Computed values

At the LDA level, trigonal AgInI4 in P-3m1, no. 164 shows an E_f of -0.72 eV/atom.